DFT results

Compound, Space group, System, Method, Remark, Result
HfMoN2, "P-6m2, no. 187", "boron at the nitrogen position, 1 out of 18", PBEsol, -, density of states within about 0.4 eV of the Fermi level 0.254 states/eV per atom
BaSc4Si3, "P4/mmm, no. 123", "manganese at the scandium position, dopant: Mn, 25%", LDA, -, density of states within about 0.4 eV of the Fermi level 0.838 states/eV per atom; spin polarisation near the Fermi level -10.44 %; net spin moment of the cell 2.895 μB; largest spin moment on one atom 3.025 μB
Heusler LiAg2Sn, "Fm-3m, no. 225", "indium at the tin position, 1 out of 8", PBE+rVV10L, -, density of states within about 0.4 eV of the Fermi level 0.243 states/eV per atom
Li7Sn2, Cmmm, -, PBEsol, -, density of states within about 0.4 eV of the Fermi level 0.166 states/eV per atom
FeNiB2, "Amm2, no. 38", "copper at the nickel position, 1 out of 6", PBE, -, density of states within about 0.4 eV of the Fermi level 0.421 states/eV per atom; spin polarisation near the Fermi level -8.61 %; net spin moment of the cell 7.538 μB; largest spin moment on one atom 1.278 μB
Hf2TiVO8, "P2/m, no. 10", "neutral oxygen vacancy defect (next to 2 Hf and 1 V), 24-atom simulation cell", PBEsol, -, density of states within about 0.4 eV of the Fermi level 0.316 states/eV per atom; spin polarisation near the Fermi level 84.21 %; net spin moment of the cell 4 μB; largest spin moment on one atom 1.255 μB
MoN (molybdenum mononitride), "P6_3/mmc, no. 194", "neutral nitrogen vacancy defect, 32-atom simulation cell", PBE, -, density of states within about 0.4 eV of the Fermi level 0.447 states/eV per atom
Pt3NiSi4, "Pm, no. 6", -, r2SCAN+rVV10, -, density of states within about 0.4 eV of the Fermi level 0.248 states/eV per atom
Ca2FeO3Cl, "P4/nmm, no. 129", -, PBE+D3(BJ), doubtful, density of states within about 0.4 eV of the Fermi level 0.307 states/eV per atom; spin polarisation near the Fermi level -58.14 %
YCuAsP, "P4/nmm, no. 129", "zirconium at the yttrium position, 1 out of 8", LDA, -, density of states within about 0.4 eV of the Fermi level 0.186 states/eV per atom
CoNiF4, "Cmmm, no. 65", "iron at the cobalt position, 1 out of 4", PBE, doubtful, density of states within about 0.4 eV of the Fermi level 0.598 states/eV per atom; spin polarisation near the Fermi level -40.77 %
Fe2Co3Ga, "P4/mmm, no. 123", -, PBEsol, -, density of states within about 0.4 eV of the Fermi level 0.595 states/eV per atom; spin polarisation near the Fermi level -34.78 %; largest spin moment on one atom 2.725 μB